Task: estimate the DD-PBE0 on r2SCAN geometries result for one W atom inserted into an a-C:H network containing 36% hydrogen (charge state +1, EF at midgap, averaged over the lowest-energy site of each cell) (remark: not checked against measurements; the glass is a bond-switching model; the glass settled further in some cells).
Answer: insertion energy relative to an isolated W atom -3.31 eV